DFT results

TiCl3I + HI → TiCl2I2 + HCl (gas-phase protonolysis) was studied in ωB97X-D3(BJ), where its ΔS‡ (298 K, 1 bar, singlet path, vs. separated reactants) equals -141.8 J/(mol K) and its zero-point energy of the singlet transition state relative to the separated reactants equals -3.3 kJ/mol.

Within HSE06 on r2SCAN+rVV10 geometries, Al2Se3 (monolayer, structure type α-In2Se3) (relaxed from a polar start, tetrahedral metal below and octahedral metal above) (remark: not checked against measurements) is found to have a 2D polarization Pz (+z upward, normal to the layers) of -17.31 pC/m and an electric potential of the vacuum above relative to the vacuum below of -1.955 V.

Within HSE06, a Mg-on-Hf substitution (Mg_Hf) in orthorhombic HfO2 (Pca21) (charge -1, spin 1/2, about C1 symmetry, nucleus: O with 1 Mg at 2.11 Å and 2 Hf at 2.24 to 2.26 Å, with the most spin) (remark: this charge is never the stable one; the electron may be partly the host's own) is found to have a local p-channel spin population (PAW-sphere projection) of 0.680 electrons.

A Cl-on-O substitution (Cl_O) in cuprite (Cu2O) (spin state with total moment 0 μB for defect charge +1 and 1 μB for defect charge 0) was studied in DD-r2SCAN (remark: it has rearranged away from the named sites; one charge is never the lowest (negative U); such values missed their lab check), where its Franck–Condon energy EFC in final charge state +1, from the ground-state geometry of initial charge state 0 equals 0.86 eV.

Within LAK on r2SCAN geometries, a Ga atom (neighbours O at 1.81, 1.83, 1.85 and 1.88 Å; nearest metal Ga at 3.15 Å; 4.76 Å from the defect) at an O vacancy holding one H (charge 0; as H on metal; the missing O was bonded to 2 Ga and 1 Zn; nearest metals Zn at 1.6 Å, Ga at 1.9 Å, Ga at 2.7 Å, Zn at 2.8 Å and Zn at 3.6 Å) in underdense amorphous InGaZnO4 of density 5.24 g/cm³ (remark: a learned potential made the glass; this form is never the stable one in HSE06) is found to have a s-like net spin within the atom's PAW radius of 0.003 electrons, a l = 1 projected spin population in the atom's PAW augmentation sphere of 0.003 electrons and a d spin density integrated over the atom's PAW sphere of 0.002 electrons.

An isolated 2.95 nm thick (001) slab of tetragonal NbAs (I41md) (20 atomic planes, different top and bottom terminations (top: Nb), ordered array of 8.3 O adatoms per nm² on the upper surface) was studied in RPBE on rescaled r2SCAN geometries (remark: not checked against measurements), where its [E(slab + n O) − E(slab) − (n/2) E(O2)]/n without ZPE equals -3.70 eV.

Within RPBE//rev-vdW-DF2, the reaction Hf(NH)Cl2* → Hf(NH)Cl* + Cl* on Hf/N-terminated HfN(100) (remark: this method puts whole depositions too far uphill) is found to have a surface reaction energy ΔE, each adsorbate in its own cell of -0.19 eV.

Within r2SCAN, an O atom (bonded to 4 Zn; 3.24 Å from the defect) at an O vacancy with one H 2.2 Å away (charge -1; as H on metal; the missing O was bonded to 1 In and 3 Zn; the metals nearest to the vacant site are Zn at 1.6 Å, In at 1.9 Å, Zn at 2.1 Å, Zn at 2.2 Å and Zn at 3.2 Å) in amorphous In-Zn oxide (In:Zn = 1:3) (remark: not checked against measurements; a learned potential made the glass; the structure isn't a minimum in HSE06; it may ionize in a larger cell; metals trap two of the electrons, and in HSE06 such forms are almost never as stable as charge +1; without the cell's charged background, about 0.2 eV higher per unit of positive charge; with the core hole its sign may differ) is found to have an O 1s XPS binding energy shift (initial-state approximation) referenced to the mean of all O sites in the defect-free film of -0.03 eV and an initial-state ΔBE(O 1s) vs. the same atom without the defect of 0.05 eV.

the reaction Co(Me-amd)2(g) + 8/3 O3(g) → Co(s) + 4 CO2(g) + 4 HCN(g) + 7 H2(g) (Me-amd: N,N'-dimethylacetamidinate) was studied in ωB97M-V with measured sublimation enthalpies (remark: this method missed its lab check), where its ΔHr at 298 K equals -16.53 eV.

Within transition-state theory on r2SCAN+rVV10 with rev-vdW-DF2's prefactor, Si/RuO2(110) (single adatom, bare surface) (remark: this method missed its lab check on barriers; the slab's magnetism may be an artefact) is found to have a per-path rate constant for hopping in the lowest-barrier direction at 25 °C of 2900 s⁻¹, a per-path rate constant for hopping in the lowest-barrier direction at 100 °C of 190000 s⁻¹, a per-path rate constant for hopping in the lowest-barrier direction at 250 °C of 2.2e+07 s⁻¹ and a per-path rate constant for hopping in the lowest-barrier direction at 400 °C of 3.1e+08 s⁻¹.

Within r2SCAN on r2SCAN+rVV10 geometries, 2H-MoTe2 (P63/mmc) with Ta on 4.17% of the Mo sites (5.4×10²⁰ cm⁻³) (bulk layered crystal, periodic array of neutral dopants, at the undoped r2SCAN+rVV10 lattice) (remark: not checked against measurements) is found to have a (E_VBM − EF)_SOC − (E_VBM − EF)_noSOC for the rigid-band pristine host with the same number of holes of -0.018 eV.

Within HSE06 on r2SCAN geometries, an O atom (bonded to 2 Ga and 1 Zn; 3.98 Å from the defect) at an O vacancy holding two H (charge +2; as one H on metal and a hydroxyl; the missing O was bonded to 1 Ga and 3 Zn; nearest metals Zn at 1.8 Å, Zn at 1.9 Å, Ga at 2.2 Å, Zn at 2.9 Å and Ga at 3.3 Å) in amorphous multicomponent oxide with In, Ga and Zn cations in a mole ratio of 1:3:2 (remark: such values missed their lab check; a learned potential made the glass) is found to have a C_Q(¹⁷O) of 5.71 MHz.

One HCl molecule in glassy GeSe2 (guest in the most stable position of one cell, its centre 3.3 Å from the nearest atom of the empty glass, nearest guest–host pair H–Se at 2.26 Å) was studied in r2SCAN+rVV10 (remark: not checked against measurements; a learned potential made the glass), where its solution energy (relative to the free gas, negative if bound) equals -0.45 eV and its solution-energy zero-point correction ΔE_ZPE equals 0.03 eV.

A K-on-Ta substitution (K_Ta) in orthorhombic Ta3N5 (Cmcm) (Wyckoff position 8f, coordinated by 6 N at 2.09 Å on average) was studied in r2SCAN with HSE06 band edges, where its (-2/+2) CTL above the VBM equals 1.35 eV, its (-2/+2) CTL below the CBM equals 0.92 eV, its (-4/-2) CTL above the VBM equals 1.81 eV and its (-4/-2) CTL below the CBM equals 0.46 eV.

An ordered monolayer of the sulfonic acid C6H6O3S (R-SO3H → RSO3* + H*, R = phenyl, H* on a surface anion) on unpassivated (0001) face of hexagonal La2O3 (2-molecule cell, 4.99 molecules/nm²) was studied in optB88-vdW on rev-vdW-DF2 geometries (remark: not checked against measurements; includes a rearrangement of the surface), where its average reaction energy per adsorbate (uncoated surface and gas as reference, negative = favourable) equals -2.63 eV.

Within r2SCAN+rVV10, antipolar orthorhombic (Pbca) HfO2 doped with 6.25 cat.% Er, charge-compensated by oxygen vacancies on 1.56% of the O sites (0% biaxial strain relative to the polar phase's (111) plane, lowest-energy orientation for this phase, one Hf30Er2O63 SQS cell) (remark: not checked against measurements) is found to have a shortest pseudocubic lattice parameter of 5.036 Å, a middle pseudocubic lattice parameter of 5.068 Å and a longest cell edge in the pseudocubic setting of 5.226 Å.

Within DD-PBE0 on HSE06 geometries, the vacancy–F complex (Va_O–F_O) in α-quartz GeO2 (P3121) (charge 0, spin 1/2, about C1 symmetry, nucleus: O with 2 Ge at 1.73 to 1.78 Å, 1.78 Å from the atom with the most spin, the lower in isotropic coupling's size of 2 such) (remark: this charge is never the stable one) is found to have a ¹⁷O Fermi contact term of -28.6 MHz, an anisotropic ¹⁷O hyperfine coupling constant b (A∥ = a + 2b) of -8.06 MHz, a CQ(¹⁷O) of -7.45 MHz and a spin density integrated over the atom's Voronoi cell of 0.044 electrons.

Within LDA on r2SCAN+rVV10 geometries, an MFM capacitor at V = 0 (film: Pca21 HfO2 (001), both electrodes: MoN (0001) with Mo termination) (film: 8 cation layers, single domain, electrodes: NiAs-type MoN strained to film, interfaces: abrupt, polarization reference: cubic fluorite) (remark: the same calculation in r2SCAN+rVV10 missed its lab check; the electrode is strained by up to 5.7%; includes any change in the interface's bonding) is found to have an n-type SBH difference between polarization states (away from minus toward the electrode) of -0.62 eV.

Within PBEsol, the band of the O-H stretch of weakly hydrogen-bonded OH bonded to Si (one mode per cell) at the reacting site before the step O-H* + (O)2MoCl3* → (O)3MoCl2* + HCl (earlier: MoCl5 binds at O-H and loses Cl as HCl, then the grafted group loses Cl as HCl to another O-H) on amorphous SiO2 with 4.1 OH per nm² (1.5 nm² cell) (remark: one small patch, and a learned potential made the glass) is found to have a mean internuclear distance r of the bonds taking part in the stretch of 0.987 Å.

Within DD-RSH-CAM, a Ta-on-La substitution (Ta_La) in rhombohedral perovskite LaAlO3 (remark: spin-orbit coupling matters here, and is left out; less sure for a partly filled d or f shell; r2SCAN misplaces the host's 4f levels; the host's gap may be too wide) is found to have a (+1/+2) CTL above the VBM of 4.10 eV, a (+1/+2) CTL below the CBM of 2.32 eV, a (0/+1) CTL above the VBM of 4.78 eV, a (0/+1) CTL below the CBM of 1.64 eV, a (-1/0) CTL above the VBM of 6.02 eV and a (-1/0) CTL below the CBM of 0.40 eV.

Pt(MeCp)Me3 adsorbed on bare Si(100), with buckled dimers (p(2×2)) (molecular adsorbate, areal density 0.85 nm⁻²) was studied in rev-vdW-DF2//r2SCAN+rVV10 (remark: the same calculation in r2SCAN+rVV10 missed its lab check; partly dissociated, with a bond stretched by over 18%; at best metastable, as a reacted form is lower in r2SCAN+rVV10), where its adsorption energy (negative if bound) equals -2.68 eV.

Within rev-vdW-DF2, cyclo-CH(SiI3)CHCHCHCH adsorbed on the Co/Si-terminated CoSi2(110) surface is found to have a vibrational zero-point energy change accompanying adsorption of 0.03 eV, a net Bader charge of the adsorbate of -1.14 e, a work function shift on adsorption at 1 adsorbate per 1.21 nm² of -0.68 eV and a highest harmonic vibrational frequency of the adsorbate of 3094 cm-1.

the reaction MoCp2Cl2* → MoCp2Cl* + Cl* on Mo(110) precovered with 3.4 C2H5 per nm² (cell cross-section 1.75 nm^2) was studied in rev-vdW-DF2 (remark: this method missed its lab check on clean surfaces' barriers; an adsorbed state may be short-lived; it may split as it lands), where its activation barrier relative to the adsorbed reactant equals 0.25 eV.

Within DD-PBE0 on HSE06 geometries, Sn on Hf's site in HfSiO4 (I41/amd) (charge +1, spin 1/2, about C1 symmetry, nucleus: O with 1 Si at 1.60 Å and 2 Hf at 2.11 to 2.26 Å, 2.63 Å from the atom with the most spin) is found to have a ¹⁷O Fermi contact term of -0.86 MHz, an anisotropic ¹⁷O hyperfine coupling constant b (A∥ = a + 2b) of -4.13 MHz, a CQ(¹⁷O) of -2.57 MHz and a spin density integrated over the atom's Voronoi cell of 0.021 electrons.

the aqueous equilibrium [Sn(H2O)5]²⁺ + I⁻ ⇌ [SnI(H2O)5]⁺ was studied in PBE0-D3(BJ)/SMD//B3LYP-D4 with 12 explicit outer waters (remark: the same calculation in ωB97M-V/SMD missed its lab check; the method's mean absolute error on like measurements is 3.3 log units), where its log10 K_assoc at T = 25 °C equals -2.8.

Within r2SCAN with HSE06 band edges, interstitial Co (Co_i) in tetragonal perovskite PbTiO3 (at the chemical-potential limit giving the lowest formation energy, Δμ(Co) = 0 eV (elemental reference)) (remark: a lower state may be missing; not checked against measurements) is found to have a formation energy in the 0 charge state with the Fermi level at the valence band maximum of 2.36 eV and a formation energy in the -1 charge state with the Fermi level at the valence band maximum of 5.82 eV.

a single palladium adatom at a close-packed step of Ni(100) was studied in transition-state theory on RPBE (remark: the same calculation in r2SCAN+rVV10 missed its lab check on barriers; the prefactor is assumed, and may be tenfold off), where its exchange rate per path for step descent at 25 °C equals 0.0011 s⁻¹, its exchange rate per path for step descent at 100 °C equals 1.4 s⁻¹, its exchange rate per path for step descent at 250 °C equals 4600 s⁻¹ and its exchange rate per path for step descent at 400 °C equals 410000 s⁻¹.

An ordered monolayer of the amine C6H7N (R-NH2 → RNH2*, R = phenyl) on bare (100)-oriented MgO surface was studied in optB88-vdW on rev-vdW-DF2 geometries (remark: this kind of calculation missed its lab check; at one density or more, not every molecule is bonded to the surface), where its grafting density giving the lowest per-molecule energy (of 3.25, 3.79 and 4.55) equals 3.25 molecules/nm².

Vacancy-mediated Cu diffusion in tetragonal NbAl3 (I4/mmm) (Al-site substitutional–vacancy pair, vacancy also on the Al site) was studied in RPBE on r2SCAN geometries (remark: not checked against measurements), where its Eb(solute–vacancy), with Eb > 0 for attraction equals -0.16 eV.

the aqueous equilibrium [VO2(H3PO4)(H2O)3]⁺ + H3PO4 ⇌ [VO(H2PO4)(H3PO4)(OH)(H2O)2]⁺ + H2O (ligand, in any protonation state: phosphate) was studied in PBE0-D3(BJ)/SMD//B3LYP-D4 with no outer waters (remark: not checked against measurements, and ωB97M-V/SMD's mean absolute error on binding constants is 9.3 log units), where its log K value for the reaction at 25 °C equals 5.7.

The etch step F(g) → F (on its neighbour Ge), with the surface's Ge-Ge parted (the first reaction of F• near the Ge-Ge chain bond of (*Ge)(*GeF)2GeF) on Ge(110) whose top-layer Ge atoms each carry one F (1.36 nm^2 surface supercell) was studied in r2SCAN+rVV10 (remark: this method missed its lab check on barriers; another bond may react more easily; no saddle was found; semilocal DFT tends to lower or remove radicals' barriers), where its transition-state energy relative to the initial state of the path equals 0.00 eV.

An F atom (bonded to Ta; F-Ta 1.86 Å; one of 2 alike) of intact adsorbed TaF5 on bare (010) surface of NiSi (space group Pnma, b < a and b < c) (coverage = 0.89/nm2) was studied in r2SCAN on r2SCAN+rVV10 geometries (remark: the thin slab distorts; the surface is metastable, as it has a lower form; partly dissociated, with a bond stretched by over 18%; at best metastable, as a reacted form is lower), where its Bader charge on F in the ground state equals -0.60 e, its Q_Bader of F (final state, incl. core-hole charge) equals 0.04 e, its change in adsorbate Bader electron population from the ground state to the core-hole state (overestimates electron transfer) equals 0.75 and its difference between the highest and lowest initial-state F 1s shifts of like atoms equals 0.27 eV.